DFT results

Calculations on AlFe₈ (I4/mmm, tetragonal) with DFT-r2SCAN yield a ΔHf of -0.06 eV atom⁻¹. With DFT-r2SCAN, we obtain for CTi₆Zn (R3̄, rhombohedral) a ΔHf of -0.26 eV atom⁻¹.